Simulation summary

| compound | symmetry | system | theory | remark | result |
|---|---|---|---|---|---|
| the gas-phase dissociative ionization e⁻ + SnCl3(OMe) → SnCl3 + OCH3⁺ (rearranged) + 2 e⁻ | - | - | CCSD(T)//ωB97X-D3(BJ) | not checked against measurements | thermodynamic energy threshold E$_{thr}$ at 0 K 10.36 eV |
| individual V atom on the (100) surface of Pt | - | - | transition-state theory on PBEsol with r²SCAN+rVV10's prefactor | the same calculation in r2SCAN+rVV10 missed its lab check on barriers; functionals disagree on its spin; the prefactor is assumed, and may be tenfold off | exchange frequency per pathway with a surface atom at 25 °C 7.8e+08 s⁻¹; exchange frequency per pathway with a surface atom at 100 °C 4.7e+09 s⁻¹; exchange frequency per pathway with a surface atom at 250 °C 3.6e+10 s⁻¹; exchange frequency per pathway with a surface atom at 400 °C 1.1e+11 s⁻¹ |
| m-HfO$_2$ | - | Br atom occupying an O lattice site, charge 0, spin 1/2, on the O site with 3 Hf at a mean 2.08 Å, about C1 symmetry, nucleus: Hf with 7 O at 2.04 to 2.23 Å, 3.24 Å from the atom with the most spin | r²SCAN on HSE06 geometries | hardly checked against measurements for such a metal; the orbital term is left out, and may be large; the isotropic part lacks core polarization | A$_{iso}$(¹⁷⁷Hf) 3.06 MHz; dipolar ¹⁷⁷Hf hyperfine coupling constant T (A∥ = a$_{iso}$ + 2T) -0.44 MHz |
| diamond cubic Si | Fd$\bar{3}$m, cubic | substitutional Bi next to a N interstitial, in its lowest form at each charge | DFT-r2SCAN | - | charge-state +1 relaxation volume, Fermi level pinned to the valence band edge 22.8 Å^3; charge-state +1 relaxation volume, Fermi level pinned to the conduction band edge 19.9 Å^3; minimum dE_f/dε over defect orientations for biaxial tensile strain in the (001) plane, q = +1, E$_F$ at the VBM -239 meV/%; biaxial strain coefficient of the defect formation energy ((001) plane, tensile positive), highest value over all orientations, charge state +1, Fermi energy at the valence-band edge -46 meV/%; strain derivative of the defect formation energy for uniaxial stress along [110] (tensile strain positive), charge state +1, E$_F$ at the VBM, minimum over defect orientations -136 meV/%; upper limit over orientations of the formation energy vs. tensile strain slope, uniaxial stress along [110], charge +1, Fermi energy at the valence band edge 11 meV/% |
| Zn-doped rock-salt CaO (4 Zn replacing Ca in 16 formula units) | - | one quasi-random cell, stress-free, space group P1, pseudocubic axes a ≤ b ≤ c | PBEsol on r²SCAN+rVV10 geometries | not checked against measurements; functionals give different space groups | a-axis Born effective charge averaged over the Ca atoms 2.41 e; bb component of the Born effective charge tensor averaged over Ca sites 2.40 e; mean Z*$_{cc}$(Ca) 2.38 e; a-axis Born effective charge averaged over the Zn atoms 2.33 e; bb component of the Born effective charge tensor averaged over Zn sites 2.33 e; mean Z*$_{cc}$(Zn) 2.29 e |
| ordered Mg$_{0.125}$Zn$_{0.875}$Se | F$\bar{4}$3m, cubic | N atom occupying a Se lattice site, an ordered alloy, on the 16e site with 3 Zn + 1 Mg neighbours at a mean 2.47 Å | DFT-HSE06 | a further charge may be stable; not checked against measurements | most positive thermodynamically stable charge state 0.00 e; lowest stable defect charge state -1 e |
| reaction TaCp(NH)* + H* → Ta(NH)* + CpH* on N-terminated ε-TaN(10-11) | - | - | RPBE//rev-vdW-DF2 | the saddle has no imaginary mode on a rigid slab; the surface itself rearranges; the saddle is only one stage's, and another may be higher; DFT didn't follow the whole path; the saddle is mainly another motion than the bond's breaking | energy barrier measured from the isolated adsorbed reactants 3.82 eV |
| gas-phase protolysis SiH(N(CH3)2)3 + PH3 → CH3N(CH3)SiH(PH2)N(CH3)CH3 + HN(CH3)2 | - | - | transition-state theory with Eckart tunneling on ωB97M-V//ωB97X-D3(BJ) | this method missed its lab check on rates | log10 of the fraction of collisions leading to reaction at 100 °C (high-pressure limit) -24.9; log10 of the fraction of collisions leading to reaction at 200 °C (high-pressure limit) -20.6; log10 of the fraction of collisions leading to reaction at 300 °C (high-pressure limit) -17.8; log10 of the fraction of collisions leading to reaction at 400 °C (high-pressure limit) -15.8 |
| gas-phase abstraction Rh(C2H4)2(acac) + NH2 → Rh(CH3C(O)CHC(CH2)O)(C2H4)2 + NH3 | - | acac: acetylacetonate | ωB97M-V//ωB97X-D3(BJ) | - | quantum tunnelling correction factor at 100 °C from the Eckart model for the highest transition state 8.2; quantum tunnelling correction factor at 200 °C from the Eckart model for the highest transition state 3.6; quantum tunnelling correction factor at 300 °C from the Eckart model for the highest transition state 2.4; quantum tunnelling correction factor at 400 °C from the Eckart model for the highest transition state 1.9 |
| atomic N adsorbate on the RhAl (110) facet terminated by both Al and Rh | - | 1.3 N atoms/nm², most stable site | rev-vdW-DF2 | - | N vib. freq. (fixed host, min. of 3 modes) 236 cm⁻¹; middle of the three vibrational frequencies of N (host atoms fixed) 315 cm⁻¹; frequency ν of the stiffest of the three localized N modes with the host held fixed 751 cm⁻¹ |
| Al(CH$_3$)$_2$(OH) + H$_2$O → Al(CH$_3$)(OH)$_2$ + CH$_4$ (gas-phase protonolysis) | - | - | ωB97M-V//ωB97X-D3(BJ) | this method missed its lab check on activation energies | Δ‡H at 298 K (singlet PES, referenced to separated reactants) -9.1 kJ/mol |
| amorphous indium-zinc oxide (1:2 In:Zn) | - | O atom (neighbours Zn at 2.00 Å (which has 4 O), Zn at 2.05 Å (4 O), In at 2.20 Å (6 O), In at 2.22 Å (5 O)), defect-free, quenched sample 7 | DFT-r2SCAN | not checked against measurements; a learned potential made the glass | ΔE$_B$(O 1s, initial state) with respect to the pristine-film O average -0.20 eV |